First-principles data

According to r²SCAN, ordered Sr₂InZn₃Sn₁.₅Ge₂.₅ (Fmm2, #42) (+0.75% biaxial strain in the (001) plane) has a mean density of states in a window of roughly ±0.4 eV centred on EF of 0.186 states/eV per atom, an E_strained − E_unstrained of 0.990 meV atom⁻¹ and a direction-averaged in-plane stress σip (positive for tension) of 0.868 GPa. According to rVV10, PdNb₂S₆ (C2/m, #12) (at 2 GPa) has a volume of 19.1 Å³ per atom. According to PET-OMAD-S (machine-learned potential), Cu₂HfP₂ (P3̄m1, #164) (-1.5% biaxial strain in the (0001) plane) has a lowest q = 0 optical phonon frequency ν_opt (minus sign if imaginary) of 113.5 cm-1. At the SevenNet-0 (machine-learned potential) level, YGaBr₆ (Fm3̄m, #225) shows a polycrystalline longitudinal elastic wave velocity vl of 3.689 km s⁻¹, a polycrystalline transverse sound velocity of 2.012 km s⁻¹ and a Debye temperature derived from elastic moduli of 196.2 K.